clean GaP(110), etch step CH3Cl(g) → CH3 (on 1 P) + Cl (on 1 Ga) (CH3Cl breaking its C-Cl bond), 1.25 nm² supercell
functional: r²SCAN+rVV10
chlorine-carbon distance in the transition-state geometry, for the bond that breaks: 2.14 Å
lower bound on the imaginary-mode wavenumber of the transition state: 429 cm-1